DFT results

Formula, Space group, Case, Functional, Remark, Result, experiment
vanadium on W's site beside C on S's site in free-standing monolayer 2H-WS2, -, -, rev-vdW-DF2, such values missed their lab check, (1-/2-) charge transition level above the VBM 2.41 eV; (1-/2-) charge transition level below the CBM -0.54 eV; (-1/-2) transition level referenced to vacuum -3.52 eV, -
diamond cubic Si, Fd-3m, Ag on Si's site, DD-RSH-CAM, less sure for a partly filled d or f shell, (1+/0) charge transition level above the VBM 0.39 eV; (1+/0) charge transition level below the CBM 0.70 eV; (0/1-) charge transition level above the VBM 0.78 eV; (0/1-) charge transition level below the CBM 0.30 eV, "Si (Fd-3m): defect level above the valence band 0.34 eV (for Ag, donor, substitutional), defect level below the conduction band 0.79 eV (for Ag, donor), defect level above the valence band 0.34 eV (for Ag, 300 K, acceptor), defect level below the conduction band 0.55 eV (for Ag, acceptor, substitutional, DLTS)"
C-for-Sn substitution in a freestanding 1T-phase SnS₂ monolayer, -, -, dielectric-dependent range-separated hybrid r2SCAN, a charge is only barely stable; such values missed their lab check, (1-/2-) charge transition level above the VBM 3.58 eV; (1-/2-) charge transition level below the CBM 0.00 eV; (-1/-2) transition level referenced to vacuum -4.44 eV, -
CuAu-I GaAlAs₂, -, "point defect B(As), an ordered alloy", r2SCAN with HSE06 band edges, -, (1-/2-) charge transition level above the VBM 0.47 eV; (1-/2-) charge transition level below the CBM 1.38 eV, -